Calculated properties

Compound; Space group; Functional; Result
Ir4Sb4TeS3; R3; DFT (PBEsol); "refractive index at 193 nm 1.708; extinction coefficient at 193 nm 2.625; long-wavelength refractive index (mean over directions) 4.234"
RhCaO; P42/mmc; r2SCAN meta-GGA; "refractive index at 193 nm 1.778; extinction coefficient at 193 nm 1.002"